Computed values

crystal, case, functional, remark, mean F-Ti ICOHP for added F bonded to 1 Ti [eV], mean F-Ti bond order (ICOBI) for added F bonded to 1 Ti
"fluorinated anatase TiO2(101), with 5.2 terminal F and 5.2 bridging F per nm², after adsorbing 1.7 HF per nm²", lateral cell area of 1.16 nm², r2SCAN+rVV10, "a rebuilt layer, which a real surface needn't reach; from a provisional projection", -6.53, 1.01